First-principles data

| compound | space group | case | functional | computed energy band gap [eV] |
|---|---|---|---|---|
| SnWO₅ | Pm, No. 6 | +3.6% strain applied along the [001] axis | HSE06@PBE | 1.98 |
| CoNi4Si10 | Immm | -3% biaxial strain in the (100) plane | PBE | 0.00 |
| Sn₃TiS₂Se₆ | P3̄m1, No. 164 | - | HSE06 | 0.69 |
| ordered Sn₀.₂₅Si₀.₇₅C | P3m1, No. 156 | (0001) in-plane biaxial strain of +3%, no out-of-plane cell relaxation | PBE | 1.31 |